Computed values

- Ti₂NiAu intermetallic (P4mm, No. 99), +2.4% (100) biaxial strain: MACE-MPA-0 (machine-learned potential) (remark: without LO-TO splitting) highest Γ-point phonon frequency 275 cm^-1
- K₂Na₂OSe (P4mm, No. 99), +0.8% (100) biaxial strain: r²SCAN (remark: without LO-TO splitting) highest Γ-point phonon frequency 260 cm^-1